| Crystal | Symmetry | System | Functional | Result |
|---|---|---|---|---|
| NbCo₅ | P6̄2m, no. 189 | lattice fixed to that of MnCo₅ | mBEEF | density of states within about 0.2 eV of the Fermi level 1.052 states/eV per atom; spin polarisation near the Fermi level -37.14 %; largest spin moment on one atom 1.495 μB |
| SrSnS₂ | Cm, no. 8 | - | PET-MAD-S 1.6 (machine-learned potential) | energy of formation -1.5 eV per atom |